First-principles data

According to r2SCAN+rVV10, Sr₆AlSb₂ (P6̄2m, #189) has a nearest neighbours (Sr–Sb) of 3.31 Å and a nearest neighbours (Sr–Al) of 3.38 Å.